Computed values

## Ge (Fd-3m) with Cd on 1.56% of the Ge sites (6.8×10²⁰ cm⁻³), periodic array of neutral dopants, at the undoped r2SCAN lattice, no spin-orbit coupling, conduction band edge taken at L
HSE06 on r²SCAN geometries results
remark: not checked against measurements
root-mean-square matrix element for hole scattering by dopants, multiplied by the cell volume, at wavevector transfer 0.55 Å⁻¹ and 0.38 eV from the band edge: 200 eV Å³

## Cd-substituted AlAs (F-43m, 3.12% Cd occupancy on the Al site, 6.8×10²⁰ cm⁻³), periodic charge-neutral doping, pristine r2SCAN lattice constants, SOC not included
HSE06 on r²SCAN geometries results
remark: not checked against measurements
root-mean-square matrix element for hole scattering by dopants, multiplied by the cell volume, at wavevector transfer 0.55 Å⁻¹ and 0.17 eV from the band edge: 100 eV Å³